r2SCAN gives AlB (R3m, #160) a density ρ of 2.83 g/cm3, a formation energy ΔEcp relative to the most competing phases of 97 meV/atom, a cohesive energy (E_coh) of 4.84 eV atom⁻¹ and a D(EF) of 0.17 per eV per atom.
r2SCAN predicts that Ti2ZnN (Cmcm, #63) has a density ρ of 5.78 g/cm3, a formation energy ΔEcp relative to the most competing phases of -8 meV/atom, a cohesive energy (E_coh) of 5.08 eV atom⁻¹ and a D(EF) of 0.52 per eV per atom.
r2SCAN gives BaGdZn2Ge2 (P-3m1, #164) a density ρ of 6.61 g/cm3, a formation energy ΔEcp relative to the most competing phases of 17 meV/atom, a cohesive energy (E_coh) of 3.45 eV atom⁻¹ and a D(EF) of 0.35 per eV per atom.
r2SCAN gives Mn2Co21B6 (Fm-3m, #225) a density ρ of 8.31 g/cm3, a formation energy ΔEcp relative to the most competing phases of 44 meV/atom, a cohesive energy (E_coh) of 5.04 eV atom⁻¹ and a D(EF) of 0.87 per eV per atom.